Relaxed structures from a DFT study of these cases:
- N on O's site with added H near the interface of amorphous Al2O3 on ZnO(11-20)
- N on O's site near the interface of amorphous Al2O3 on ZnO(11-20)

They can include metastable forms and reference structures, such as a clean host or a free molecule. Learned potentials proposed many of the starting structures, and made any amorphous part.

A periodic cell (Al50HNO138Zn64, charge +5, net moment 1 μB), relaxed in HSE06:
254
Lattice="11.2082 0 0 0 10.4233 0 0 0 24.4161" pbc="T T T"
Zn 7.585 2.457 0.258
O 9.635 1.785 0.548
O 3.922 7.178 0.493
Zn 3.805 5.18 0.553
O 7.55 10.088 0.569
Zn 9.559 10.231 0.554
Zn 1.856 2.635 0.734
O 1.848 4.634 0.743
Zn 1.974 7.944 0.75
O 3.784 2.121 0.804
O 9.439 7.293 0.814
Zn 7.619 7.982 0.801
O 1.99 9.841 0.792
Zn 3.731 0.11 0.87
Zn 9.396 5.293 0.907
O 7.627 4.454 0.979
O 6.72 2.103 2.19
Zn 10.346 2.534 2.249
Zn 4.79 7.847 2.216
Zn 1.018 0.007 2.315
Zn 6.7 0.135 2.28
O 1.03 1.999 2.349
O 4.703 4.677 2.256
O 6.663 7.243 2.344
O 4.854 9.831 2.296
O 10.361 9.806 2.321
Zn 4.86 2.703 2.354
O 10.388 4.539 2.369
Zn 1.032 5.255 2.446
Zn 6.537 5.302 2.394
O 1.101 7.207 2.422
Zn 10.463 7.85 2.403
Zn 3.871 0.018 3.876
Zn 9.458 0.009 3.931
O 3.895 2.007 3.936
O 9.462 1.988 3.929
Zn 2.004 2.6 3.949
Zn 7.606 2.632 3.855
O 7.57 4.617 3.922
Zn 3.828 5.279 3.911
O 3.903 7.253 3.909
O 7.589 9.819 3.887
O 2.001 4.582 4.004
Zn 9.457 5.199 3.989
O 9.472 7.177 3.985
Zn 7.616 7.84 3.958
Zn 2.027 7.875 3.995
O 2.001 9.847 3.973
Zn 1.002 0.007 5.535
Zn 6.676 0.005 5.484
O 6.688 1.983 5.529
Zn 10.41 2.589 5.539
Zn 4.842 2.672 5.508
O 4.808 4.646 5.537
Zn 4.821 7.846 5.54
O 4.799 9.831 5.533
O 1.078 1.983 5.599
O 10.41 4.566 5.593
Zn 1.052 5.226 5.592
Zn 6.685 5.247 5.552
O 1.099 7.203 5.623
O 6.683 7.219 5.605
Zn 10.424 7.802 5.576
O 10.364 9.785 5.586
Zn 3.688 0.225 6.873
Zn 7.672 2.582 7.103
O 7.652 4.546 7.128
Zn 3.821 5.175 7.108
O 9.515 1.939 7.215
O 3.882 2.132 7.183
Zn 1.953 2.646 7.211
O 1.98 4.612 7.242
Zn 9.532 5.18 7.224
O 3.926 7.23 7.246
O 9.511 7.162 7.221
Zn 2.02 7.816 7.226
Zn 7.648 7.769 7.208
O 1.967 9.805 7.173
O 7.604 9.761 7.166
Zn 9.49 10.39 7.222
H 4.475 9.071 8.323
Zn 6.571 0.107 8.531
O 4.644 9.986 8.585
O 6.701 1.995 8.812
Zn 10.445 2.554 8.825
Zn 4.838 2.707 8.79
Zn 6.827 5.026 8.782
Zn 10.457 7.748 8.813
Zn 1.059 10.39 8.787
O 1.128 1.943 8.885
O 10.429 4.526 8.87
O 4.821 4.726 8.864
Zn 1.083 5.184 8.89
Zn 4.891 6.989 8.879
O 6.8 7.055 8.885
O 1.135 7.171 8.888
O 10.387 9.741 8.902
Zn 3.708 0.154 10.242
O 7.655 4.472 10.423
O 9.556 7.101 10.438
N 6.678 9.489 10.404
O 2.031 9.731 10.407
O 9.569 1.818 10.485
O 4.01 2.025 10.464
Zn 7.702 2.481 10.454
Zn 2.056 2.58 10.502
O 2.006 4.547 10.518
Zn 2.105 7.752 10.468
Zn 3.867 5.031 10.629
Zn 9.552 5.064 10.552
O 3.966 7.08 10.553
Zn 7.678 7.428 10.567
Zn 9.934 10.359 10.661
O 5.668 9.587 11.137
O 6.791 1.847 12.146
Zn 10.644 2.398 12.089
O 10.551 4.35 12.104
Zn 6.784 5.024 12.142
Zn 10.512 7.596 12.089
O 1.321 1.786 12.159
Zn 4.873 2.527 12.236
O 1.266 7.178 12.225
Zn 4.918 7.382 12.205
Zn 1.298 10.247 12.225
O 4.866 4.55 12.278
Zn 1.152 5.125 12.265
O 6.794 7.043 12.313
O 10.611 9.574 12.274
Zn 6.642 10.413 12.761
O 8.115 9.268 13.121
O 2.889 9.369 13.14
O 8.073 4.141 13.177
O 9.294 6.492 13.172
O 9.34 1.519 13.437
O 2.434 4.205 13.445
O 3.68 1.605 13.46
Al 7.833 2.484 13.52
O 3.734 6.775 13.56
Al 2.291 7.771 13.584
Al 9.718 4.819 13.696
Al 7.996 7.568 13.678
Al 2.153 2.459 13.77
Al 3.922 5.039 13.897
Al 9.599 9.924 13.988
Al 3.799 0.028 14.213
O 0.541 2.892 14.349
O 5.535 10.11 14.35
O 0.212 5.568 14.391
O 11.162 0.248 14.632
O 6.777 2.01 14.826
Al 10.405 1.928 14.882
O 9.761 8.295 14.894
O 4.904 4.186 15.025
O 1.289 8.15 15.023
O 9.53 3.675 15.116
Al 11.041 7.1 15.173
Al 1.299 4.351 15.304
O 7.446 7.221 15.302
O 8.572 0.057 15.514
Al 6.817 0.326 15.464
O 2.651 0.197 15.605
O 2.805 5.475 15.72
Al 1.025 9.827 15.737
O 2.502 2.872 15.761
Al 6.115 3.206 15.978
O 4.947 7.731 16.327
O 6.939 4.79 16.386
Al 3.686 4.047 16.519
Al 6.255 6.448 16.496
Al 8.78 7.584 16.514
O 10.224 1.808 16.642
O 10.29 6.605 16.678
Al 10.073 3.561 16.797
Al 3.219 1.45 16.909
O 4.686 2.54 16.922
O 0.438 4.365 16.901
Al 3.505 6.738 17.004
Al 9.515 0.176 17.109
O 6.329 10.396 17.073
O 0.016 9.779 17.21
O 7.265 2.564 17.33
O 4.715 5.444 17.463
O 1.804 6.832 17.708
O 8.922 8.898 17.724
Al 5.053 9.057 17.692
O 7.412 6.942 17.788
O 3.92 10.405 17.845
Al 7.522 4.219 17.922
Al 0.258 5.935 17.983
O 9.262 4.367 18.157
Al 7.014 1.132 18.29
O 2.128 1.511 18.379
O 2.966 3.98 18.38
O 3.958 7.829 18.5
O 8.702 0.749 18.64
Al 7.699 8.288 18.902
Al 11.116 9.038 18.85
Al 1.425 3.041 19.004
Al 4.564 4.512 18.995
O 10.751 7.298 19.118
Al 2.835 0.104 19.213
O 6.31 4.135 19.217
Al 2.398 7.661 19.168
O 6.198 9.198 19.181
O 1.648 9.226 19.315
O 10.945 2.414 19.394
O 0.573 4.758 19.412
Al 10.061 3.951 19.753
O 6.308 1.476 19.961
Al 9.72 1.287 20.08
O 10.416 9.97 20.189
O 8.685 2.819 20.303
Al 7 3.111 20.542
O 2.142 6.675 20.509
O 8.191 7.755 20.497
Al 5.715 10.283 20.51
Al 9.829 6.985 20.614
O 4.099 4.788 20.665
Al 2.212 4.882 20.724
O 3.918 10.319 20.662
O 1.928 3.078 20.763
O 9.552 5.247 20.872
O 6.847 4.41 21.758
O 11.013 7.63 21.777
O 6.656 9.644 21.848
O 1.373 0.228 21.991
O 10.104 1.218 21.96
Al 5.231 5.107 22.009
Al 10.873 9.987 21.953
Al 1.676 2.028 22.132
O 5.425 6.861 22.106
Al 7.083 7.781 22.103
Al 1.572 7.14 22.166
Al 3.113 10.14 22.332
Al 8.644 4.959 22.408
O 1.814 5.306 22.392
O 2.897 8.307 22.539
O 3.299 1.603 22.701
O 8.428 6.752 22.782
O 8.718 3.367 23.154
Al 10.102 2.339 23.33
O 0.664 2.82 23.414
O 4.623 4.196 23.432
Al 4.552 7.936 23.381
O 10.16 9.246 23.419
Al 10.21 7.389 23.525
O 4.507 9.822 23.543
O 6.118 1.566 23.606
Al 4.56 2.419 23.631
O 10.287 5.321 23.578
Al 6.343 10.149 23.588
Al 0.824 5.108 23.781
O 6.366 8.241 23.801
O 0.84 7.005 23.924

A periodic cell (Al50O139Zn64), relaxed in r2SCAN:
253
Lattice="11.2082 0 0 0 10.4233 0 0 0 24.4161" pbc="T T T"
Zn 7.535 2.722 0.264
O 3.945 7.183 0.518
O 9.673 1.753 0.587
Zn 3.827 5.184 0.628
O 7.564 10.077 0.605
Zn 9.557 10.219 0.593
O 7.546 4.633 0.703
Zn 1.865 2.64 0.793
O 1.868 4.639 0.76
O 9.472 7.3 0.839
Zn 1.993 7.935 0.778
Zn 7.637 7.958 0.832
O 1.993 9.837 0.799
Zn 3.737 0.096 0.943
O 3.784 2.104 0.852
Zn 9.303 5.271 0.939
O 6.721 2.107 2.184
Zn 6.726 0.152 2.315
Zn 10.339 2.542 2.256
O 4.725 4.672 2.295
Zn 6.635 5.228 2.259
Zn 4.823 7.828 2.267
O 4.874 9.818 2.338
O 10.377 9.79 2.346
O 1.031 1.984 2.38
Zn 4.882 2.707 2.405
O 10.402 4.54 2.369
O 1.122 7.201 2.43
O 6.679 7.225 2.358
Zn 10.477 7.835 2.437
Zn 1.026 10.419 2.35
Zn 1.029 5.25 2.473
O 3.897 1.984 3.942
O 9.462 1.978 3.919
Zn 7.604 2.641 3.856
O 7.575 4.613 3.92
O 3.904 7.225 3.91
O 7.604 9.807 3.904
Zn 3.896 -0.001 3.96
Zn 9.469 0.001 3.968
Zn 2.02 2.589 3.972
O 2.016 4.569 4.004
Zn 3.865 5.249 3.966
Zn 9.449 5.185 3.997
O 9.479 7.166 3.994
Zn 7.614 7.823 3.977
Zn 2.04 7.855 4.03
O 2.02 9.824 3.976
O 6.696 1.967 5.496
Zn 10.412 2.576 5.537
O 1.074 1.96 5.575
Zn 4.833 2.6 5.566
O 4.806 4.58 5.562
O 10.418 4.554 5.587
Zn 1.072 5.191 5.622
Zn 6.677 5.203 5.554
O 1.088 7.169 5.615
O 6.69 7.18 5.593
Zn 4.827 7.807 5.566
Zn 10.423 7.793 5.603
O 4.83 9.781 5.555
O 10.41 9.772 5.579
Zn 1.067 10.406 5.592
Zn 6.697 10.409 5.553
Zn 7.631 2.552 7.128
O 7.625 4.532 7.145
O 3.894 1.947 7.163
O 9.498 1.922 7.159
Zn 2.03 2.573 7.178
O 2.021 4.549 7.22
Zn 3.888 5.178 7.203
Zn 9.492 5.154 7.225
O 9.494 7.133 7.208
O 3.901 7.154 7.183
Zn 2.033 7.777 7.235
Zn 7.627 7.776 7.219
O 7.629 9.749 7.156
O 2.018 9.753 7.184
Zn 3.886 10.388 7.172
Zn 9.493 10.366 7.232
O 6.715 1.889 8.747
O 1.109 1.923 8.795
Zn 4.859 2.535 8.777
Zn 10.441 2.518 8.771
O 4.823 4.516 8.809
O 10.438 4.496 8.828
Zn 6.687 5.151 8.756
O 6.703 7.124 8.846
Zn 10.446 7.749 8.809
Zn 4.834 7.774 8.82
O 4.824 9.742 8.753
O 10.438 9.723 8.845
Zn 6.701 10.324 8.809
Zn 1.089 10.364 8.808
Zn 1.093 5.14 8.855
O 1.108 7.12 8.857
Zn 7.674 2.495 10.33
O 7.643 4.474 10.318
O 9.53 1.815 10.377
O 3.951 1.924 10.4
Zn 2.098 2.548 10.359
Zn 3.914 5.113 10.45
O 3.937 7.08 10.425
O 9.528 7.061 10.403
Zn 2.096 7.746 10.433
O 2.012 9.71 10.394
O 7.693 9.665 10.36
Zn 3.894 10.342 10.422
O 2.022 4.529 10.478
Zn 9.511 5.075 10.477
Zn 7.648 7.705 10.47
Zn 9.546 10.242 10.55
O 4.952 9.666 11.842
Zn 10.529 2.385 11.934
O 1.208 1.808 11.997
O 6.782 1.834 12.009
Zn 6.778 5.069 11.996
Zn 10.45 7.613 12.041
Zn 4.868 2.398 12.089
O 10.513 4.357 12.07
O 4.884 4.47 12.103
Zn 4.855 7.785 12.082
Zn 1.148 10.221 12.112
Zn 6.744 10.203 12.058
Zn 1.127 5.145 12.179
O 6.733 7.045 12.223
O 1.202 7.17 12.201
O 10.469 9.583 12.232
O 8.007 4.146 13.141
O 9.251 6.537 13.203
O 2.598 9.433 13.232
O 7.991 9.295 13.258
O 9.316 1.567 13.39
O 3.6 1.668 13.401
Al 2.056 2.49 13.448
Al 7.753 2.45 13.384
O 2.439 4.233 13.379
O 3.73 6.788 13.396
Al 9.666 4.84 13.647
Al 4.009 5.039 13.597
Al 7.846 7.557 13.57
Al 2.256 7.753 13.562
Al 9.553 9.914 13.968
Al 3.757 0.048 14.101
O 0.614 2.863 14.365
O 0.206 5.557 14.368
O 11.118 0.261 14.592
O 5.361 10.084 14.565
O 6.759 2.003 14.759
Al 10.401 1.956 14.822
O 4.92 4.248 14.882
O 9.823 8.342 14.958
O 9.546 3.715 15.081
O 1.307 8.11 15.074
Al 11.05 7.083 15.171
Al 6.772 0.267 15.348
Al 1.321 4.351 15.312
O 7.458 7.253 15.265
O 8.561 0.082 15.519
O 2.606 0.298 15.605
O 2.769 5.563 15.713
Al 1.031 9.852 15.666
Al 6.134 3.207 15.895
O 2.478 3.025 15.976
Al 3.784 4.167 16.309
O 4.94 7.705 16.325
O 6.865 4.824 16.368
Al 6.288 6.517 16.432
Al 8.819 7.66 16.444
O 10.22 1.847 16.603
O 10.265 6.606 16.682
Al 10.055 3.597 16.767
Al 3.183 1.552 16.878
O 4.691 2.679 16.925
O 0.402 4.41 16.887
Al 3.452 6.76 16.988
Al 9.525 0.216 17.07
O 6.377 10.397 17.052
O 0.031 9.824 17.19
O 7.26 2.591 17.283
O 4.583 5.404 17.5
Al 5.049 9.121 17.622
O 1.759 6.846 17.738
O 8.959 8.914 17.736
O 3.941 0.07 17.838
O 7.402 6.972 17.762
Al 7.474 4.239 17.891
Al 0.217 5.932 17.992
O 9.203 4.354 18.144
Al 7.023 1.154 18.24
O 2.161 1.601 18.437
O 3.915 7.911 18.454
O 8.705 0.771 18.624
Al 11.084 9.05 18.812
O 2.818 4.168 18.891
Al 7.7 8.305 18.88
Al 1.351 3.065 19.112
Al 4.542 4.514 19.056
O 10.729 7.314 19.135
Al 2.837 0.138 19.195
O 6.312 4.159 19.225
Al 2.377 7.679 19.17
O 6.185 9.199 19.171
O 1.631 9.257 19.321
O 10.899 2.393 19.402
O 0.406 4.759 19.404
Al 9.997 3.954 19.758
O 6.297 1.493 19.931
Al 9.704 1.27 20.096
O 10.399 9.956 20.19
O 8.66 2.792 20.321
O 2.207 6.65 20.503
O 8.185 7.782 20.489
Al 5.72 10.296 20.491
Al 6.989 3.131 20.557
Al 9.82 6.98 20.64
Al 2.362 4.819 20.691
O 3.919 10.326 20.668
O 4.234 4.746 20.797
O 1.801 3.059 20.885
O 9.488 5.249 20.901
O 6.891 4.401 21.814
O 11.048 7.649 21.776
O 6.659 9.68 21.856
O 1.387 0.181 22.041
O 10.14 1.178 21.979
Al 10.889 9.931 21.955
Al 5.307 5.104 22.132
O 5.471 6.866 22.146
Al 7.118 7.812 22.117
Al 1.656 1.985 22.215
Al 1.617 7.107 22.154
O 1.851 5.284 22.382
Al 3.139 10.129 22.353
Al 8.667 4.96 22.506
O 2.942 8.29 22.541
O 3.309 1.593 22.735
O 8.488 6.807 22.773
O 8.79 3.315 23.109
Al 10.121 2.276 23.373
Al 4.589 7.941 23.416
O 10.169 9.235 23.444
O 0.675 2.786 23.5
O 4.636 4.191 23.518
O 6.133 1.594 23.627
O 10.305 5.337 23.595
Al 10.232 7.377 23.557
O 4.524 9.827 23.582
Al 6.368 10.182 23.623
Al 4.562 2.414 23.683
Al 0.849 5.095 23.78
O 6.401 8.265 23.814
O 0.882 7 23.922
